GGA-PBEsol predicts that AgTiV$_{5}$W$_{3}$ (P4/nmm) has an E$_{f}$ of -0.05 eV/atom.
r²SCAN gives Hf2TaC3 (I4/mmm) an E$_{f}$ of -0.97 eV/atom.
GGA-PBEsol gives Nb$_{6}$O (Fddd) an E$_{f}$ of -0.57 eV/atom.
r²SCAN predicts that Ag16Cd7TcSi8Te8Se24 (Cm) has an E$_{f}$ of -0.34 eV/atom.